Computed values

Calculations on Ni5AlGe3 (P63/mcm) with DFT (r2SCAN) yield a V/N of 12 Å³ per atom.
Calculations on MgAlSnN<sub>3</sub> (Cc, #9) with hybrid DFT (HSE06) yield a computed bandgap of 3.1 eV.
With DFT (r2SCAN), we obtain for the (110) TiSi surface (I4<sub>1</sub>/amd, #141) an electron work function of 4.4 eV.
Calculations on orthorhombic ZrSm2PbO7 (Ama2) with DFT (r2SCAN) yield a V/N of 14 Å³ per atom.
Calculations on Sc<sub>2</sub>CoNi<sub>2</sub>Si (Cmcm, #63) with RPBE yield a DFT-RPBE adsorption energy E<sub>ads</sub> of N of -1.07 eV.
Calculations on the (100) surface of HfMo2O6 (P21/c) with DFT (r2SCAN) yield an electron work function of 3.4 eV.
With DFT (r2SCAN), we obtain for Ti<sub>3</sub>V<sub>2</sub>Ru<sub>2</sub> (R-3m, #166) a compression modulus of 190 GPa.
Calculations on Ta2Ga5Al (P-4m2) with r2SCAN+rVV10 yield a rigidity modulus of 103 GPa and a Young's modulus E of 251 GPa.
Calculations on In<sub>4</sub>SbP<sub>3</sub> (I-42m, #121) with r2SCAN+rVV10 yield a computed bandgap of 0.6 eV.
Calculations on the (20-21) CrRu<sub>3</sub> surface (P6<sub>3</sub>/mmc, #194) with DFT (r2SCAN) yield an electron work function of 4.7 eV.
With DFT (r2SCAN), we obtain for Zn<sub>3</sub>CoSe<sub>4</sub> (I-42m, #121) a formation energy of -0.7 eV/atom.
Calculations on Na<sub>4</sub>Li<sub>3</sub>Ba<sub>8</sub>AgTe<sub>8</sub>F<sub>8</sub> (P-42m, #111) with r2SCAN+rVV10 yield a calculated density of 5.03 g/cm^3, an energy relative to the most stable decomposition products of 35 meV/atom and a cohesion energy of 4.31 eV/atom.